DFT results

(011̄2)-oriented InF₃ surface, top In atom (originally bonded to 6 F) carrying 1 PEt3, 1.17 nm² surface cell / r²SCAN+rVV10 / Bader charge of the In atom: 2.00 e / total Bader charge of the ligands: 0.43 e / outward displacement of the In atom: 0.23 Å / length of the In atom's shortest bond to the surface: 2.06 Å / number of the In atom's remaining bonds to the surface: 5